Within TASK, an O vacancy with added H near the interface of amorphous Al2O3 on β-Ga2O3(-201) (1.1 Å into the amorphous Al2O3 from interface 1) (remark: one site in one model; the passivant doesn't stay bonded at the defect; a nearby site is lower; a lower state of another sort isn't counted; the same calculation in HSE06 missed its lab check) is found to have a thermodynamic transition level ε(+3/+1) relative to the β-Ga₂O₃ VBM of 1.37 eV.